Computed values

According to r2SCAN+rVV10, AlH₄ (space group P3̄1m) has a volume of 11.8 Å³ per atom.

At the r2SCAN shifted to the HSE06 gap level, CuAlTeSe (space group Cc) shows a calculated onset above band gap of 0.17 eV, an onset of direct absorption at 10 per μm of 3.12 eV, a direct absorption at 589 nm of 0.00 per μm and an efficiency of an ideal solar cell 0.5 μm thick by direct absorption of 15.3 %.

At the DFT (r2SCAN) level, Sc₃Mg₂Hf₂ (space group Cmmm) shows a states at the Fermi level per eV per atom of its element (Sc 3d) of 0.80 and a states at the Fermi level per eV per atom of its element (Hf 5d) of 0.62.

According to DFT (r2SCAN), CaIn(BO₃)₂ (space group R3̄) has an interband ε2 (3 eV) of 0.25 and an interband ε2 (5 eV) of 0.15.